DFT results

[vdW-DF2] V2CoGa in Immm: lowest zone-centre optic mode frequency (negative when imaginary) = 144.6 cm^-1
[r2SCAN+rVV10] YScAu2Ge2 in P3m1 (remark: doubtful: it includes the strain energy of another functional's geometry): ΔH_f = -0.87 eV atom⁻¹
[DFT-PBEsol] Pb5STe4 in R-3m, +1.5% biaxial strain in the (11-20) plane: volume per atom = 32.3 Å3/atom
[DFT (r2SCAN)] NbSe2Cl2, 2D slab, +2% uniaxial strain in its plane, at right angles to a shortest lattice vector, other dimensions held: EA = 4.16 eV
[DFT (r2SCAN)] Ga3AlPBi3 in Pmm2: ΔH_f = -0.09 eV atom⁻¹
[DFT-PBEsol] Ag3LaGa2O6 in C2/m, -2% uniaxial strain along [100]: electron band mass = 0.40 mₑ
[DFT-PBEsol] Nb9S8 in P1: volume per atom = 17.6 Å3/atom
[DD-r2SCANH] kyanite (Al2SiO5), -1% biaxial strain in the (001) plane (remark: doubtful: a label or description may not fit the structure that was computed): calculated minimum direct energy gap = 10.01 eV [measured: unstrained Al2SiO5 (kyanite, P-1): band gap = 9.4 eV (300 K, normal-incidence specular reflectance)]